First-principles data

## W(CH$_3$)$_6$ on Si-terminated tetragonal WSi$_2$(112)
RPBE//rev-vdW-DF2 results
remark: the same calculation in rev-vdW-DF2 missed its lab check
binding energy to the surface (negative if bound): 0.37 eV
formation energy, ΔE$_{form}$, using solid W, CH$_4$ gas and H$_2$ gas as references: 8.18 eV

## polar orthorhombic (Pca21) HfO$_2$ with Cd on 3.12% of the cation sites and compensating vacancies on 1.56% of the O sites, relaxed lattice parameters and positions (zero stress), one Hf$_{31}$CdO$_{63}$ SQS, no configurational averaging
r2SCAN+rVV10 results
Bader charge of Cd (average): 1.33 e
Bader charge of Hf (average): 2.73 e
Bader charge of O (average): -1.36 e

## diamond cubic silicon (Fd$\bar{3}$m), O at an interstitial site neighboring an Al substitutional, charge +1, atom: Al with 1 O at 1.79 Å and 2 Si at 2.34 Å, part of the defect
PBEsol ΔSCF on r2SCAN geometries results
remark: such values missed their lab check, which had only other elements; one k-point can split like atoms by about 0.3 eV; less sure, as charge may have moved towards the hole
Al 2p core-level binding energy shift relative to substitutional Al on the Si site in charge state -1: 2.10 eV

## SiH$_4$* → SiH$_3$* + H* on Ru/Si-terminated RuSi(110) with the CsCl structure
harmonic transition-state theory on optB88-vdW//rev-vdW-DF2 results
remark: the same calculation in rev-vdW-DF2 missed its lab check on barriers; it probably has a faster way to split
log10 of the forward rate coefficient in s⁻¹ at 200 °C: 10.1
log10 of the forward rate coefficient in s⁻¹ at 300 °C: 10.7
log10 of the forward rate coefficient in s⁻¹ at 400 °C: 11.2
log10 k$_b$ (s⁻¹ per site, unit coverages) at 300 °C: 10.0
reactive sticking coefficient at 300 °C (log10): 0.0

## V_O near the Al$_2$O$_3$/GaN(0001) interface, interface 1: amorphous Al$_2$O$_3$ on the (0001) Ga-terminated face of GaN, site 1.1 Å into the Al$_2$O$_3$, bonded to 2 Al + 1 Ga
TASK results
remark: one site in one model; shallow levels aren't counted; includes a wider rearrangement of the stack; a lower structure may be missing
equilibrium charge state with E$_F$ = E$_{VBM}$ of GaN: 2 e
stable charge state at the CBM of GaN: 0.00 e

## bare (001) surface of C54-TiSi$_2$, surface Ti atom (bonded to H and 8 Si, and to C and Al of the adsorbate; 0.1 Å above the adsorbate-free surface's top heavy atom) beside reacted AlMe2Cl (inserted into a surface bond), at a coverage of 0.64/nm²
RPBE ΔSCF on r2SCAN+rVV10 geometries results
remark: its lab check passed, but had no case like this; the thin slab distorts; the surface is metastable, as it has a lower form; other products may be lower
Ti 2p3/2 binding energy shift relative to the substrate peak: 0.63 eV

## the reaction cyclo[C(CHCH3)CHCHCHCH]* → cyclo[C(CHCH2)CHCHCHCH]* + H* on Ni(111)
r2SCAN+rVV10//rev-vdW-DF2 results
remark: not checked against measurements
surface reaction energy ΔE, each adsorbate in its own cell: -0.38 eV

## Zr$_2$Al$_2$O$_7$ in the amorphous state, reaction Al-O + H2O → Al-OH + H-O of one molecule with one Al-O bond, at one 1.81 Å bond chosen for a low-energy saddle point, where the Al under attack has 5 O neighbours and the leaving O has 1 Al and 2 Zr, its other bonds lying at 101° and 125° to this one
transition-state theory on r2SCAN+rVV10 results
remark: not checked against measurements; a learned potential made the glass; other bonds change too; the search is unsure in glasses with a metal; the attacked bond doesn't fully break; no tunnelling or back reaction
log10 of the first-order rate constant in s⁻¹ at 400 °C for a molecule adjacent to the bond: 12.7
decadic logarithm of the rate in s⁻¹, normalised per bond, with the dissolved molecules in equilibrium with 1 bar of gas at 400 °C: 3.1
log10 of the first-order rate constant in s⁻¹ at 900 °C for a molecule adjacent to the bond: 13.0
decadic logarithm of the rate in s⁻¹, normalised per bond, with the dissolved molecules in equilibrium with 1 bar of gas at 900 °C: 3.8

## amorphous InGaZnO4, O atom (bonded to 1 In, 1 Ga and 1 Zn; 3.04 Å from the defect) at an O vacancy (charge 0; the missing O was bonded to 1 In, 1 Ga and 1 Zn; nearest metals Ga at 1.8 Å, In at 2.1 Å, Zn at 2.4 Å, Ga at 2.8 Å and Ga at 3.2 Å)
r2SCAN results
remark: such values missed their lab check; a learned potential made the glass; it may ionize in a larger cell
¹⁷O quadrupolar coupling constant C_Q: 5.80 MHz
η$_Q$: 0.35

## aqueous [Ga(C3H4N2)(H2O)5]³⁺, octahedral, singlet, ligand bound by 1 ring N, protonated at ring N; ligand, in any protonation state: pyrazole
B3LYP-D4/C-PCM with no outer waters results
Ga–N_ring bond distance: 1.990 Å
shortest gallium–water bond length: 2.001 Å
longest Ga–OH2 bond length: 2.021 Å

## thermal ALD of ruthenium on Ru(0001) with [RuCl2(CO)3]2 as the precursor, followed by O2 and then H2, doses: 10 Pa for 2 s then 100 Pa for 10 s then 100 Pa for 10 s, with 5 s purges
a mean-field microkinetic model on optB88-vdW//rev-vdW-DF2 (worse than guessing on published processes) results
remark: this model missed its lab check; the model has no sink for the precursor's carbon, so any that stays limits growth; self-limited growth
net areal density of Ru atoms added per cycle at 200 °C: 2.4 atoms/nm²
net areal density of Ru atoms added per cycle at 300 °C: 3.3 atoms/nm²

## gas-phase ligand exchange Ru(dmpd)2 + Al(CH3)3 → Ru(dmpd)(CH3) + Al(dmpd)(CH3)2, dmpd: 2,4-dimethylpentadienyl
transition-state theory with Eckart tunneling on r2SCAN-D4//ωB97X-D3(BJ) results
remark: not checked against measurements; in ωB97M-V at 300 °C it's limited by the products' separation, so only an upper bound
log10 rate constant (cm3 molecule-1 s-1, 100 °C, high-P limit): -36.7
log10 rate constant (cm3 molecule-1 s-1, 200 °C, high-P limit): -30.3
log10 rate constant (cm3 molecule-1 s-1, 300 °C, high-P limit): -26.2
log10 rate constant (cm3 molecule-1 s-1, 400 °C, high-P limit): -23.2

## wurtzite AlN with B on 12.5% of the cation sites and Y on 12.5% of the cation sites, stress-free, one quasi-random Al36B6Y6N48 cell
r2SCAN+rVV10 results
unit-cell volume per cation site: 21.62 Å³
c/a: 1.578
⟨u⟩: 0.3815

## α-cristobalite SiO$_2$(101) slab carrying 4.9 NH$_2$ per nm² of surface, surface N atom (bonded to 2 H and Si; 0.4 Å below the surface's top heavy atom; one of 4 alike)
PBEsol ΔSCF on r2SCAN+rVV10 geometries results
remark: its lab check passed, but had no case like this; one of several forms of this termination; the surface is metastable, as it has a lower form
N 1s CEBE (vs. vacuum, calibrated to one measured line): 403.07 eV

## adlayer of TiCp on Al-terminated γ-TiAl(110), in-plane cell area 1.37 nm²
r2SCAN+rVV10//rev-vdW-DF2 results
remark: not checked against measurements; at best metastable in rev-vdW-DF2; the energy of spin polarization is rev-vdW-DF2's; the slab's lower magnetic state isn't used
mean formation energy per adsorbate at 5.1 per nm², against Ti(s), CH$_4$(g) and H$_2$(g): 5.44 eV

## CHNCH* → HCN* + CH* on Si-terminated tetragonal MoSi$_2$(112)
rev-vdW-DF2 results
remark: this method missed its lab check; the surface itself rearranges
intrinsic activation energy of the surface step, from the adsorbed reactant: 1.17 eV